DFT results

When Sc4Ni2In5 (P2/m, monoclinic) is calculated with phonons alone in r2SCAN, at 300 K, the mean free path of electrons at 300 K in r2SCAN is 5.9 nm.
When La4Bi3Te (I4/mmm, tetragonal) is calculated with phonons alone in r2SCAN, at 300 K, the mean free path of electrons at 300 K in r2SCAN is 12.1 nm.
When LaNi4P3 (P4/mmm, tetragonal) is calculated with phonons alone in r2SCAN, at 300 K, the mean free path of electrons at 300 K in r2SCAN is 2.6 nm.
We ran phonons alone in r2SCAN, at 300 K on scandium digermanide (Cmcm, orthorhombic) and found that its mean free path of electrons at 300 K in r2SCAN is 6.9 nm.
We ran phonons alone in r2SCAN, at 300 K on Heusler ScPd2Al (Fm-3m) and found that its mean free path of electrons at 300 K in r2SCAN is 5.5 nm.
When Hf4ZnN2 (Cmcm, orthorhombic) is calculated with phonons alone in r2SCAN, at 300 K, the mean free path of electrons at 300 K in r2SCAN is 8.1 nm.
When zirconium carbosulfide MAX phase is calculated with phonons alone in r2SCAN, at 300 K, the mean free path of electrons at 300 K in r2SCAN is 19.7 nm.
When NaCu4S4 (P-3m1, trigonal) is calculated with phonons alone in r2SCAN, at 300 K, the mean free path of electrons at 300 K in r2SCAN is 10.1 nm.
When thorium sesquicarbide (I-43d, cubic) is calculated with phonons alone in r2SCAN, at 300 K, the mean free path of electrons at 300 K in r2SCAN is 3.0 nm.
When Na2Pt3Al9 (Cmcm, orthorhombic) is calculated with phonons alone in r2SCAN, at 300 K, the mean free path of electrons at 300 K in r2SCAN is 9.3 nm.
We ran phonons alone in r2SCAN, at 300 K on Sr3Cu2Ge3 (Cmcm, orthorhombic) and found that its mean free path of electrons at 300 K in r2SCAN is 3.3 nm.
We ran phonons alone in r2SCAN, at 300 K on La5AsTe4 (Immm) and found that its mean free path of electrons at 300 K in r2SCAN is 6.1 nm.
We ran phonons alone in r2SCAN, at 300 K on Th5C (R-3m, rhombohedral) and found that its mean free path of electrons at 300 K in r2SCAN is 3.0 nm.
When La4BiSe3 (Pmmm, orthorhombic) is calculated with phonons alone in r2SCAN, at 300 K, the mean free path of electrons at 300 K in r2SCAN is 5.3 nm.
When MgAg3Sn (Cmcm) is calculated with phonons alone in r2SCAN, at 300 K, the mean free path of electrons at 300 K in r2SCAN is 13.5 nm.
When rock salt zirconium carbide (Fm-3m, cubic) is calculated with phonons alone in r2SCAN, at 300 K, the mean free path of electrons at 300 K in r2SCAN is 21.1 nm.
We ran phonons alone in r2SCAN, at 300 K on Ti2Ge (I4/mcm, tetragonal) and found that its mean free path of electrons at 300 K in r2SCAN is 7.3 nm.
We ran phonons alone in r2SCAN, at 300 K on B2 ScCd (Pm-3m, cubic) and found that its mean free path of electrons at 300 K in r2SCAN is 6.7 nm.
When Dy2Hg3Sn3 (Pmmm, orthorhombic) is calculated with phonons alone in r2SCAN, at 300 K, the mean free path of electrons at 300 K in r2SCAN is 5.3 nm.
When Sc4GaS3 (I4/mmm, tetragonal) is calculated with phonons alone in r2SCAN, at 300 K, the mean free path of electrons at 300 K in r2SCAN is 11.5 nm.
We ran phonons alone in r2SCAN, at 300 K on Ta2AlC MAX phase (P63/mmc) and found that its mean free path of electrons at 300 K in r2SCAN is 10.8 nm.
We ran phonons alone in r2SCAN, at 300 K on Sc5Se6 (C2/m) and found that its mean free path of electrons at 300 K in r2SCAN is 5.0 nm.
When Tc2Ge (I4/mmm) is calculated with phonons alone in r2SCAN, at 300 K, the mean free path of electrons at 300 K in r2SCAN is 5.7 nm.
When HfTiC2 (R-3m) is calculated with phonons alone in r2SCAN, at 300 K, the mean free path of electrons at 300 K in r2SCAN is 20.9 nm.